First-principles data

PBEsol+D3(BJ) predicts that rock-salt calcium oxide has a formation energy from the elements of -3.3 eV/atom. Measurements on CaO (Fm-3m) find a formation enthalpy of -635.09 kJ/mol.
LDA predicts that In₅As₄Sb (I4̄) (remark: doubtful: it includes the strain energy of another functional's geometry) has a formation energy from the elements of -0.2 eV/atom.
PET-OMAD-S (machine-learned potential) gives hexagonal close-packed iridium a C44 of 127.1 GPa, a Poisson's ratio from the Hill-averaged bulk and shear moduli of 0.288, a longitudinal sound velocity v_l (polycrystalline) of 5.134 km/s, a transverse sound velocity v_t of the polycrystalline aggregate of 2.802 km/s and a θ_D^el of 385.7 K. In the lab, Ir (Fm-3m) shows a Debye temperature of 420 K (low-temperature value). In the lab, Ir (fcc, Fm-3m) shows a Poisson's ratio of 0.26 (293 K), a longitudinal speed of sound of 5380 m/s (293 K) and a transverse speed of sound of 3050 m/s, or 3.05 km/s.
HSE06 predicts that rubidium auride (Fm3̄m) (on the lattice of CsAu) (remark: without LO-TO splitting) has a highest Γ-point phonon frequency of 43 1/cm.